Calculated properties

La$_3$NY [#221] by r²SCAN → intrinsic resistivity at 300 K 55.8 μΩ·cm